{"formula": "alpha-alumina", "case": "Feᵢ defect, charge +1, 3 unpaired electrons", "xc": "PBEsol", "remark": "sensitive to a small gap between the defect's levels", "stretching force constant between Fe and O (the 4 nearest O) [eV/Å²]": 6.3, "stretching force constant between Fe and O (the 5th to 6th nearest O) [eV/Å²]": 6.4, "stretching force constant between Fe and Al (the 2 nearest Al) [eV/Å²]": 10.8}